{"compound": "HfTaTi2Se8", "space_group": "Cm", "method": "r2SCAN+SOC", "density of states within about 0.4 eV of the Fermi energy [states/eV per atom]": 0.382}
{"compound": "ordered MoS1.5Te0.5", "space_group": "C2/m", "system": "nanosheet, 1 layer thick", "method": "r2SCAN+D3(BJ)", "remark": "doubtful", "E_vac − E_VBM [eV]": 5.1}